Calculated properties

Crystal, Space group, System, Functional, Remark, Substitution energy [eV]
Heusler TiCo2Al, -, "Sr substitutional on Ti, 1 in 8", PET-OMat-S (machine-learned potential), -, 4.63
tetragonal RuAl2, "I4/mmm, no. 139", "Ge substitutional on Al, 1 in 32", rMS-RPBEl, -, 0.83
KTaO3, Pm-3m, "Ra substituting for K, 1 in 8", r2SCAN+D3(BJ)-ATM, doubtful, -1.10
GeSi3, Pm, "P substituting for Ge (next to 4 Si), 1 in 8", HSE, -, 0.34
rhombohedral Ni2AuSn4, "R-3m, no. 166", "Zn substitutional on Ni, 1 in 8", HSE, doubtful, 1.17
monoclinic Rb2TaF2Br4, "C2/m, no. 12", "Cl substitutional on Br (site 2 of 2), 1 in 16", HSE, -, -0.39
triclinic RbP2H3O6, "P-1, no. 2", "Se substitutional on P (site 2 of 2), 1 in 4", r2SCAN+rVV10, doubtful: it includes the strain energy of another functional's geometry, 5.91
Rh, -, "substitutional Sn impurity, 1 in 27", PET-OMat-S (machine-learned potential), -, -0.48
NbSe2, P63/mmc, "Ca substituting for Nb (site 2 of 2), 1 in 12", HSE, doubtful: it includes the strain energy of another functional's geometry, 1.01
orthorhombic W3MoS6Se2, "Imm2, no. 44", "Te substitutional on Se, 1 in 4", r2SCAN+rVV10, -, 0.99
hexagonal MoN, "P6_3/mmc, no. 194", "Au substitutional on Mo (site 2 of 2), 1 in 16", HSE, -, 6.16
cubic RaSrHfSnO6, "F-43m, no. 216", "K substitutional on Ra, 1 in 4", r²SCAN, -, 4.27
stannite Cu2HgSnSe4, -, "In substitutional on Sn, 1 in 5", r²SCAN, -, -0.53
A15 V3Au, -, "Fe substitutional on Au, 1 in 8", r2SCAN+rVV10, -, -0.08
hexagonal SrCaNi4Sn2, "P-6m2, no. 187", "Sb substitutional on Sn, 1 in 8", vdW-DF-cx, doubtful: it includes the strain energy of another functional's geometry, -0.28
trigonal Sr3Ag2Zn2P4, "P-3m1, no. 164", "Se substitutional on P (4-fold site), 1 in 16", vdW-DF2, -, -0.65
double perovskite Sr2AlTaO6, "Fm-3m, no. 225", "Te substitutional on Ta, 1 in 4", MS1, doubtful: it includes the strain energy of another functional's geometry, 8.07
monoclinic Sc3Au2Ga4, "C2/m, no. 12", "Si substitutional on Ga (next to 1 Au and 2 Ga), 1 in 16", BEEF-vdW, doubtful: it includes the strain energy of another functional's geometry, 0.26
L12 VIr3, -, "Ag substitutional on vanadium, 1 in 8", r²SCAN, -, 3.51
L21 FeCo2Ga, -, "Mn substitutional on Fe, 1 in 8", GGA-PBEsol, -, -0.04
orthorhombic Ca2Pt3AuGe4, "C222, no. 21", "As substitutional on Ge (site 1 of 3), 1 in 12", GGA-PBEsol, -, 0.20
LiInSe2, I41/amd, "Cl substituting for Se, 1 in 16", GGA-PBEsol, -, -1.15
HfSnS4, P3m1, "La substituting for Hf (site 1 of 2), 1 in 6", vdW-DF-cx, doubtful: it includes the strain energy of another functional's geometry, 0.63
orthorhombic Li3RhH4, "Cmcm, no. 63", "Co substitutional on Rh, 1 in 8", HSE, -, 1.67
tetragonal Pt5AgSi, "P4/mmm, no. 123", "Ga substitutional on Si, 1 in 4", optB88-vdW, doubtful: it includes the strain energy of another functional's geometry, 0.87
AlB2-type TaB2, "P6/mmm, no. 191", "P substitutional on B, 1 in 16", AM05, doubtful: it includes the strain energy of another functional's geometry, 3.86
orthorhombic InGaSb2, "Pmn2_1, no. 31", "Al substitutional on In (site 2 of 2), 1 in 8", HSE, -, -0.09
rhombohedral Sc4PtCu2Ga, "R-3m, no. 166", "W substitutional on Sc (14-fold site), 1 in 16", GGA-PBEsol, -, 2.60
orthorhombic La2STe2, "Cmc2_1, no. 36", "Sb substitutional on Te (10-fold site), 1 in 12", PET-OMat-S+D3(BJ) (machine-learned potential), -, 1.88
tetragonal RhCu3, "I4/mmm, no. 139", "Li substitutional on Cu (site 1 of 2), 1 in 24", r2SCAN+rVV10, -, -0.16
delafossite ScCuO2, "R-3m, no. 166", "Sr substitutional on Sc, 1 in 7", r²SCAN, -, 3.64
rock-salt ScS, -, "Pd substitutional on Sc, 1 in 16", GGA-PBEsol, doubtful, 2.27